[MACE-MPA-0 (machine-learned potential)] Ti₂V₂Si₃Pd (space group Pm), uniaxial strain ∥ [001]: +2%: volume = 14.7 Å³ per atom
[revPBE] MgRuP2 (space group R3m) (remark: doubtful: it includes the strain energy of another functional's geometry): energy of formation = -0.07 eV per atom
[DFT-PBEsol] KLaZrNbO₆ (space group F4̄3m), at 2.5 GPa: theoretical band gap = 0.00 eV
[PBEsol0] Cd₂HgSeTe₂ (space group P3m1) (remark: doubtful: the run may have ended in a false, metastable or unconverged electronic or spin state): theoretical band gap = 0.00 eV